DFT results

r²SCAN gives a (001) slab of NiTlBi₂ in Pnma, orthorhombic (slab: large) an energy of hydrogen adsorption with the regularized-restored SCAN (r²SCAN) functional of 0.39 eV.
HSEsol predicts that AgPb₇Al₁₆Se₁₆S₁₆ in P2, monoclinic has a mass per unit volume of 4.67 g/cm³.
r²SCAN gives Ni25Si9 in P-3 a G of 71 GPa and a tensile modulus of 192 GPa.
r²SCAN predicts that RbCuO in I4/mmm, tetragonal has a net magnetization of 0.00 μ_B/atom.
r²SCAN predicts that a (101̄1) slab of LaScO₃ in P6₃/mmc, hexagonal has a surface energy γ of 0.90 J/m².
r²SCAN+rVV10 gives a (101) slab of Cd₂SiAs₂Br₂ in I4̄2d, tetragonal (remark: may be polar) a surface energy γ of 0.50 J/m².
HSE gives Ge in P2/m, monoclinic a calculated electronic band gap of 0.00 eV.
r²SCAN predicts that Tl₄PbU₃O₁₂ in Im3̄m, cubic has an average volume per atom of 16.9 Å3/atom.
r²SCAN predicts that LiCuI₂ in I4̄2d, tetragonal has an incompressibility of 25 GPa.
r²SCAN+rVV10 gives Ca₃Th₃F₁₆ in P321, trigonal a calculated smallest valence-to-conduction band separation at the same k-point of 1.39 eV.
PBEsol against the same mixture relaxed again predicts that Mn₃AlC in Pm3̄m, cubic (compare: mixture) has an energy above the competing phase assemblage at the GGA-PBEsol level of -57 meV atom⁻¹.
HSE gives MnW₁₈S₃₅ in P3m1, trigonal a calculated electronic band gap of 1.47 eV.
HSE predicts that Ba₃IrO₆ in P2₁/c, monoclinic has a calculated smallest valence-to-conduction band separation at the same k-point of 2.07 eV.
GGA-PBEsol gives CaNiSi in Pnma, orthorhombic an average volume per atom of 16.5 Å3/atom.
GGA-PBEsol gives Na₇O₂(PO₄) in P2₁3, cubic a mass per unit volume of 2.55 g/cm³.
r²SCAN gives the (0001) surface of Ta3Au2C2 in P-3m1 (remark: on (0001), next to Au) a ΔE‡_diss from H₂O(g) (r²SCAN) of 1.25 eV, a r2SCAN H₂O* dissociation barrier of 1.56 eV, a H₂O dissociation TS energy (r2SCAN) of 1.25 eV and an E_FS(H₂O dissociation, adjacent fragments, r²SCAN) of 0.73 eV.
r²SCAN+rVV10 predicts that Cs₂TcO₃F₃ in P3m1, trigonal has a net magnetization of 0.00 μ_B/atom.
r²SCAN+rVV10 gives ordered In₀.₅Ga₀.₅As in I4̄2d, tetragonal a mass per unit volume of 5.52 g/cm³, a formation energy ΔE_cp relative to the most competing phases of 8 meV atom⁻¹ and a cohesive energy per atom of 3.34 eV/atom.
r²SCAN gives ZrNbGa₂Al₂ in C2/m, monoclinic a formation energy from the elements of -0.46 eV/atom.
r²SCAN+rVV10 predicts that AlP in P-3m1 has a mass per unit volume of 2.28 g/cm³, a formation energy ΔE_cp relative to the most competing phases of 226 meV atom⁻¹ and a cohesive energy per atom of 4.15 eV/atom. In the lab, AlP (F-43m) shows a cohesive energy of 4.26 eV per atom. In the lab, AlP (zincblende, F-43m) shows a density of 2.38 g/cm³.
HSE gives Rb₂CdO₂ in Pbcn, orthorhombic a calculated electronic band gap of 2.76 eV.
B3LYP gives BeCd7SnSi7As12P4 in P1 a calculated electronic band gap of 1.67 eV.
r²SCAN gives CaN₉ in P1̄, triclinic a mass per unit volume of 1.54 g/cm³, a formation energy ΔE_cp relative to the most competing phases of 53 meV atom⁻¹, a cohesive energy per atom of 4.67 eV/atom and a D(E_F) of 0.43 per eV per atom.
r²SCAN+U gives a neutral O vacancy defect in K₆FeW₂O₁₂ in C2/m, monoclinic (O-rich limit) an E_f of 1.10 eV.